First-principles data

The etch step (*O)3Si(OH) + HF(g) → (*O)3SiF + H2O(g) (HF replacing OH) on hydroxylated α-cristobalite SiO2(101) surface with a single-silanol density of 4.9 OH/nm² (surface area of 1.63 nm² per cell) was studied in HSE06-D3(BJ)//r²SCAN+rVV10 (remark: r2SCAN+rVV10 missed its lab check on barriers), where its activation barrier (from the adsorbed state) equals 1.30 eV, its transition-state energy (relative to the separated reactants) equals 0.64 eV and its reverse barrier (from the adsorbed products) equals 1.23 eV.
Within LDA, the polar Pca2₁ phase of Hf0.5Zr0.5O2 with 12.5 cat.% Sm and compensating vacancies on 3.12% of O sites (zero stress, single Hf14Zr14Sm4O62 SQS, single domain, axis 1 ∥ long axis, axis 3 ∥ P (fluorite reference)) (remark: not checked against measurements; the polar phase is strongly distorted) is found to have a piezoelectric constant e31 of 1.21 C/m², a piezoelectric constant e32 of -0.35 C/m², a piezoelectric constant e15 of 0.34 C/m² and a piezoelectric constant e24 of 1.16 C/m².
Within PBE0-D3(BJ)/SMD//B3LYP-D4, the aqueous cleavage of the Si-N bond of Si(NHSiH3)2F-NHSiH3 (a cluster model of silicon nitride) by H3PO4 (3 further explicit waters, etchant at 1 mol/L, associative path) (remark: this method missed its lab check; ωB97M-V's Si-N barriers are far below those from measured etch rates) is found to have a Gibbs energy barrier at 25 °C (largest rise from the reactants or any minimum reached first) of 40.4 kJ/mol and a log10 of the Eyring rate per bond in s⁻¹ (25 °C, 1 mol/L of etchant) of 5.7.
Within r²SCAN-D4//ωB97X-D3(BJ), the gas-phase ion-pair formation e⁻ + BCl(NMe3) → B(NMe3)⁺ + Cl⁻ + e⁻ (remark: not checked against measurements) is found to have a thermochemical threshold energy at 0 K of 6.65 eV.